Task: estimate the GLLB-SC result for Li2TaNbO6 in R3, #146 (+2% equibiaxial strain in (0001), other strain components zero).
Answer: hole effective mass m_h* harmonically averaged over directions 2.469 m0

Q: What does GGA-PBE give for ordered Cs0.6Na0.4Cl in P4/mmm, #123 (remark: doubtful)?
A: The hole effective mass m_h* harmonically averaged over directions is 1.977 m0.

Q: What does PBE+D3 give for In2Al8P5Sb5 in Cm, #8?
A: The hole effective mass m_h* harmonically averaged over directions is 0.320 m0.

Q: What does GGA-PBE give for LuAlO3 in R32 (on the lattice of ScAlO3)?
A: The hole effective mass m_h* harmonically averaged over directions is 1.662 m0.

Task: estimate the DFT-LDA result for Hf4SO7 in P1, #1 (+2% strain along [010], no Poisson relaxation) (remark: doubtful).
Answer: hole effective mass m_h* harmonically averaged over directions 1.579 m0

Task: estimate the r²SCAN result for Cd3Mg4O7 in Imm2, #44 (+1% strain along [010], no Poisson relaxation).
Answer: hole effective mass m_h* harmonically averaged over directions 1.507 m0, strain-induced change in total energy 0.668 meV per atom and uniaxial normal stress (compression negative) 1.850 GPa

Task: estimate the GGA-PBEsol result for a free-standing 2D crystal of PbBr2 (remark: doubtful).
Answer: hole effective mass m_h* harmonically averaged over directions 2.387 m0

Q: What does WC give for InGaAlP3 in P3m1, #156 (under biaxial strain of +2% in the (0001) plane)?
A: The hole effective mass m_h* harmonically averaged over directions is 0.209 m0.

Q: What does DFT-LDA give for KAg2Cl3 in Immm (remark: doubtful)?
A: The hole effective mass m_h* harmonically averaged over directions is 0.795 m0.

Q: What does r²SCAN give for Zn4SiGe3N8 in P1, #1 (uniaxial strain ε = +1.2% along [010])?
A: The hole effective mass m_h* harmonically averaged over directions is 1.242 m0, the strain-induced change in total energy is 1.037 meV per atom and the uniaxial normal stress (compression negative) is 2.389 GPa.

Q: What does GGA-PBE give for GaAl6PAs6 in Imm2, #44 (under +1.5% shear between [010] and [100])?
A: The hole effective mass m_h* harmonically averaged over directions is 0.249 m0, the strain-induced change in total energy is 0.466 meV per atom and the τ is 0.429 GPa.

Task: estimate the GGA-PBEsol result for B2Te5 in I4/m.
Answer: hole effective mass m_h* harmonically averaged over directions 0.294 m0, G_H 25.15 GPa, E_Hill 57.92 GPa, C11 60.68 GPa and C12 -4.75 GPa

Task: estimate the DFT-LDA result for Na2SO in P31m, #157.
Answer: hole effective mass m_h* harmonically averaged over directions 2.683 m0

Task: estimate the GGA-PBEsol result for tetragonal PbTiO3 in P4mm (+0.8% biaxial strain in the (110) plane).
Answer: hole effective mass m_h* harmonically averaged over directions 0.492 m0, strain-induced change in total energy 0.903 meV per atom and average in-plane stress (tensile positive) 1.488 GPa

Q: What does GGA-PBE give for ZnSiO3 in R32, #155 (uniaxial strain ε = +4.5% along [11-20])?
A: The hole effective mass m_h* harmonically averaged over directions is 1.231 m0.

Q: What does GGA-PBEsol give for Sc3In2N5 in R-3m (+2.4% biaxial strain in the (0001) plane, other dimensions held)?
A: The hole effective mass m_h* harmonically averaged over directions is 0.564 m0, the strain-induced change in total energy is 19.61 meV per atom and the average in-plane stress (tensile positive) is 10.87 GPa.

Task: estimate the r²SCAN result for Ga2Al2BP5 in R3m, #160.
Answer: hole effective mass m_h* harmonically averaged over directions 0.289 m0

Q: What does PBE+D3(BJ) give for chalcopyrite CuAlS2 in I-42d, #122 (uniaxial strain ε = +1.5% along [100])?
A: The hole effective mass m_h* harmonically averaged over directions is 0.719 m0.
Experimentally, unstrained CuAlS2 (I-42d) has a hole mass of 1.1 m_e (single crystal, heavy holes, topmost valence band V1, from exciton translation mass 1.0-1.3, exciton reflectivity analysis).

Q: What does r²SCAN give for ordered ZnS0.5Se0.5 in P3m1, #156 (+1% equibiaxial strain in (0001), other strain components zero)?
A: The hole effective mass m_h* harmonically averaged over directions is 0.376 m0, the strain-induced change in total energy is 2.179 meV per atom and the average in-plane stress (tensile positive) is 1.616 GPa.

Task: estimate the GGA-PBEsol result for KBiTi2O6 in P4/mmm, #123 (at the lattice parameters of KBiZr2O6) (remark: doubtful).
Answer: hole effective mass m_h* harmonically averaged over directions 1.706 m0

Q: What does DFT-LDA give for ordered Mg0.125Zn0.875O in R3m, #160 (-1.5% equibiaxial strain in (10-10), other strain components zero)?
A: The hole effective mass m_h* harmonically averaged over directions is 0.473 m0.

Q: What does GGA-PBEsol give for V2O5 in C2/m, #12 (remark: doubtful)?
A: The hole effective mass m_h* harmonically averaged over directions is 2.102 m0.

Q: What does GGA-PBE give for YScAlN3 in I4mm, #107?
A: The hole effective mass m_h* harmonically averaged over directions is 0.403 m0.

Q: What does mBJ give for ordered Si0.5Ge0.5O2 in P2_1/c, #14 (under biaxial strain of +2.25% in the (001) plane)?
A: The hole effective mass m_h* harmonically averaged over directions is 1.605 m0.